Ti2Pt2GeSi in R3m, -2% biaxial strain in the (0001) plane by MACE-MPA-0 (machine-learned potential) => energy relative to the unstrained cell 11.85 meV/atom, mean in-plane stress, positive in tension -5.443 GPa
ZrTiPd in I4mm, no. 107 by LDA => density of states within about 0.2 eV of the Fermi level 0.817 states/eV per atom, mean Fermi velocity 3.183 10⁵ m/s